crystal & space group & case & method & average nearest-neighbor distance [Å] & vertical distance between the film's topmost and bottommost nuclei [Å] & minimum interatomic distance [Å] \\
\hline
Si3CSn2 & Cm & (010) surface, 3.8 Å film & DFT-r2SCAN & 2.059 & 3.547 & 1.796 \\